DFT results

We ran transition-state theory on HSE06-D3(BJ)//r²SCAN+rVV10 on trichloro(cyclopentadienyl)hafnium adsorbed on a full inhibitor layer of acetic acid (bound by AcOH + OH* → C2H3O2* + H2O; 6.7 per nm²) on non-crystalline HfO$_2$ with 6.7 surface OH groups per square nanometer (1.19 nm² cell) (remark: not checked against measurements; one patch of a glass that a learned potential made; with estimated vibrations) and found that its Arrhenius activation energy of molecular desorption (250 °C) is 1.16 eV, its log10 of the rate constant of molecular desorption in s⁻¹ (150 °C) is 5.9, its log10 of the rate constant of molecular desorption in s⁻¹ (250 °C) is 8.6 and its log10 of the rate constant of molecular desorption in s⁻¹ (350 °C) is 10.4.
We ran transition-state theory on optB88-vdW//r²SCAN+rVV10 on the reaction LaCp3 → C15H14La* + H* (by C-H scission, on the surface's metal atoms; LaCp3 = tris(cyclopentadienyl)lanthanum) at a full inhibitor layer of aniline (bound by aniline → C6H6N* + ½ H2; 4.5 per nm²) on bare TiN(100) (1.78 nm² cell, gas at 10 Pa) (remark: not checked against measurements; assumes that the H is carried off; its electronic state is in doubt; other bonds change too; with estimated vibrations) and found that its log10 of the net rate per site in s⁻¹, ignoring competing reactions (150 °C) is -24.9, its log10 of the net rate per site in s⁻¹, ignoring competing reactions (250 °C) is -20.4 and its log10 of the net rate per site in s⁻¹, ignoring competing reactions (350 °C) is -17.3.